First-principles data

Calculations on YScN2(110) surface (space group No. 141) (16.6 Å film) with DFT (LDA) (remark: doubtful: it includes the strain energy of another functional's geometry) yield an E_surf of 2.4 J m⁻².
Calculations on half-Heusler TbPtSb(110) surface (4.6 Å film) with DFT (PBEsol) yield a vacuum work function of 3.4 eV.
With PBEsol+D3(BJ), we obtain for Si6C5Ge (space group P-4m2) (remark: doubtful: the cell's symmetry or starting geometry may have kept it from a lower structure) a density of electronic states g(E) within roughly 0.4 eV on either side of the Fermi level of 0.123 states/eV per atom.
With HSE12s, we obtain for a (100) surface slab of Ta2WB2 (about 12 Å thick (on the ordered crystal's own axes), with Ti for the outermost Ta) a computed VBM–CBM gap of 0.0 eV.
With hybrid DFT (HSE06), we obtain for BaSr2O3(100) surface (space group No. 71) (7.4 Å film) an E_surf of 0.9 J m⁻².
Calculations on the neutral point defect V_{Ga} in Mg3PdGa2Al3 (space group No. 157) (27-atom cell, from the pure elements) with rSCAN (remark: doubtful: it includes the strain energy of another functional's geometry) yield a defect formation enthalpy ΔHf of 1.3 eV.
With DFT (PBEsol), we obtain for In substituting for Mg (site 2 of 3) in Mg7Sb (space group P-6m2) (1 in 42) a density of electronic states g(E) within roughly 0.4 eV on either side of the Fermi level of 0.401 states/eV per atom.
With PET-OMat-S (machine-learned potential), we obtain for VPt12Pd3 (space group No. 123) a Hill-averaged shear modulus GH of 57.24 GPa, a Hill Young's modulus EH of 158.4 GPa, a c11 of 272.3 GPa, a c12 of 206.0 GPa, a c13 of 201.7 GPa and a c33 of 276.0 GPa.
With DFT (r2SCAN), we obtain for the point defect Pd_{Rh} in Ir4Rh (space group No. 12) (1 in 6) an energy of substitution of 0.5 eV.
Calculations on La2Au6Al(11-20) surface (space group No. 164) (9.4 Å film) with DFT (r2SCAN) yield a vacuum work function of 4.2 eV.
With DFT (r2SCAN), we obtain for LaCoSi3(100) surface (space group No. 107) (6.2 Å film) an E_surf of 1.3 J m⁻².
With DFT (PBEsol), we obtain for the point defect Sb_{Cr} in CrGaAl2 (space group No. 139) (1 in 8) an energy of substitution of 3.1 eV.